Calculated properties

| Crystal | Symmetry | Case | Method | Remark | Result |
|---|---|---|---|---|---|
| Si-O bond-breaking step in wet etching of low-k SiCOH (modeled by the Si(CH3)(OH)2-OSiH3 cluster) by aqueous H2PO4⁻ | - | associative pathway, 3 additional explicit waters, etchant concentration 1 mol/L | LC-ωPBE-D3(BJ)/SMD//B3LYP-D4 | this method missed its lab check | relative Gibbs energy of the pre-reactive complex (25 °C, separated reactants as zero) 3.1 kJ/mol; relative Gibbs energy of TS1 (Si-O formation, 25 °C, separated reactants taken as zero) 57.2 kJ/mol; Gibbs energy of the addition intermediate at 25 °C measured from the isolated reactants 50.7 kJ/mol; Gibbs free energy of TS2 (Si–O bond cleavage with H transfer) relative to the separated reactants at 25 °C 68.5 kJ/mol; free energy of the product complex with respect to the isolated reactants at 25 °C 7.8 kJ/mol |
| loss of F⁻ from CFCl2Br on gas-phase electron attachment to leave neutral CCl2Br | - | - | PBE0-D3(BJ)//ωB97X-D3(BJ) | not checked against measurements | thermodynamic threshold energy at 0 K 1.08 eV |
| pair of neutral Ti and Pd atoms in vacuum | - | lowest electronic state found, head-on collision, vs. center-of-mass energy | scalar-relativistic MP2 | not checked against measurements | r_min at 3000 eV 0.4098 angstrom |
| initially bare TiN(100), then modified (N replaced by O: 8.4 per nm²) | - | recoil ejection of Ti from the surface, kick along the outward normal to the Ti atom, which has 2 Ti-N and 3 Ti-O bonds to the surface and lies 0.36 Å below the highest atom, 0.71 nm² cell at 0 K | r2SCAN molecular dynamics | not checked against measurements; the free atom's calculated spin isn't the real one's | min. recoil energy required for ejection 6.60 eV; threshold recoil energy as a multiple of the removal energy without relaxation 0.95 |
| AlSrGe | No. 187 | r2SCAN-relaxed structure | PBEsol + Boltzmann transport with a constant relaxation time | the same calculation in r2SCAN missed its lab check on Hall coefficients for a constant mean free path; the lattice has imaginary phonons at 295 K in one or more functionals; the mean Hall coefficient's sign depends on the scattering that is assumed | weak-field ordinary Hall coefficient at 295 K with the magnetic field along the a axis 0.233 ×10⁻¹⁰ m³/C; weak-field ordinary Hall constant at 295 K for a c-axis field (positive if hole-like) -0.382 ×10⁻¹⁰ m³/C; directional mean of the ordinary Hall coefficient for ω_cτ ≪ 1 at 295 K (R_H < 0 for electrons) 0.028 ×10⁻¹⁰ m³/C |
| CHI + H channel of gas-phase CH2I dissociation | - | - | B2GP-PLYP-D3(BJ)//ωB97X-D3(BJ) | not checked against measurements; a ground state's spin is unsure | dissociation energy at 0 K 4.45 eV |
| single ruthenium adatom on Cu(100) whose surface layer is a quarter Ni | - | - | RPBE | not checked against measurements; the added element's arrangement is assumed | minimum activation energy for surface diffusion by hopping 1.160 eV; exchange-mechanism migration barrier of the adatom at the surface 0.628 eV |
| SO2 on amorphous SiO2 with 4.1 OH/nm² | - | coverage 0.69 per nm², reacted: 1 of its O on 1 Si, its S on 1 O, inserted into a surface bond, and in the surface 1 Si-O bond opened | RPBE-D3//r2SCAN+rVV10 | the same calculation in r2SCAN+rVV10 missed its lab check; one small patch, and a learned potential made the glass; the surface is metastable, as it has a lower form; other products may be lower | reactive chemisorption energy, gas-phase reference (negative = exothermic) -0.53 eV |